TaW$_{2}$Ge [Ama2] by PBEsol => electronic DOS in a window of about ±0.2 eV centered on the Fermi energy 0.415 states/eV per atom
Ta$_{2}$Si$_{3}$C$_{2}$Ge$_{3}$ [R3m] by r2SCAN => electronic DOS in a window of about ±0.2 eV centered on the Fermi energy 0.519 states/eV per atom
Nb3Sb2 [R-3m], at 1 GPa by LDA => electronic DOS in a window of about ±0.2 eV centered on the Fermi energy 0.695 states/eV per atom
TaIr$_{3}$Al$_{2}$ [P4/mmm], P = 10 GPa by HSE12s+SOC => electronic DOS in a window of about ±0.2 eV centered on the Fermi energy 0.227 states/eV per atom
Zr4AgC2Bi [P-6m2] by PBEsol => electronic DOS in a window of about ±0.2 eV centered on the Fermi energy 0.608 states/eV per atom
V$_{3}$Al [Pm$\bar{3}$n], ε$_{biax}$ = +1.5% in the (001) plane by LDA (VWN) => electronic DOS in a window of about ±0.2 eV centered on the Fermi energy 1.676 states/eV per atom
LuB$_{2}$C$_{2}$ [P4/mbm], [110], [001] shear strain component = +3% by r2SCAN => electronic DOS in a window of about ±0.2 eV centered on the Fermi energy 0.159 states/eV per atom, strain energy 2.238 meV/atom, shear stress τ 2.531 GPa
NiGe [C2/m], ε$_{biax}$ = +1% in the (001) plane by r2SCAN => electronic DOS in a window of about ±0.2 eV centered on the Fermi energy 0.373 states/eV per atom, strain energy 2.115 meV/atom, average in-plane stress (tensile positive) 2.557 GPa
A15 Nb$_{3}$Sn [Pm$\bar{3}$n] by OFR2 => electronic DOS in a window of about ±0.2 eV centered on the Fermi energy 1.482 states/eV per atom
Ta$_{3}$Pd$_{2}$ [I4/mmm], biaxially strained by +3% in the (100) plane, cell otherwise fixed by PBEsol => electronic DOS in a window of about ±0.2 eV centered on the Fermi energy 0.719 states/eV per atom, strain energy 37.18 meV/atom, average in-plane stress (tensile positive) 11.67 GPa
MnPtAg$_{2}$ [P4/mmm], P = 2.5 GPa by PBEsol => electronic DOS in a window of about ±0.2 eV centered on the Fermi energy 0.374 states/eV per atom, mean carrier speed at the Fermi energy 5.083 10⁵ m/s, spin polarization P close to the Fermi level -39.53 %, maximum spin magnetic moment on a single atom 4.158 μB
Mn2B [I4/mcm], at 8 GPa by optB88-vdW => electronic DOS in a window of about ±0.2 eV centered on the Fermi energy 0.791 states/eV per atom